PBEsol on HSE06 geometries run on cubic C in Fd-3m, carbon self-interstitial complexed with a boron substitutional (C_i–B_C), charge 0, spin 1/2, about Cs symmetry, nucleus: C with 4 C at 1.44 to 1.58 Å, 2.2 Å from the atom with the most spin, mean of 2 alike finished: isotropic ¹³C hyperfine coupling a = 70.2 MHz, axial ¹³C hyperfine coupling b (A∥ = a + 2b) = 5.89 MHz, net spin on the atom (in its Voronoi cell) = 0.045 electrons
DD-PBE0 on HSE06 geometries run on 4H-SiC in P63mc, Mg on Si's site next to interstitial O, 4H polytype, charge -1, spin 1/2, on the quasi-cubic site of Si, about Cs symmetry, nucleus: C with 4 Si at 1.86 to 1.90 Å, 2.83 Å from the atom with the most spin, mean of 2 alike finished: isotropic ¹³C hyperfine coupling a = 20.0 MHz, axial ¹³C hyperfine coupling b (A∥ = a + 2b) = 4.03 MHz, net spin on the atom (in its Voronoi cell) = 0.037 electrons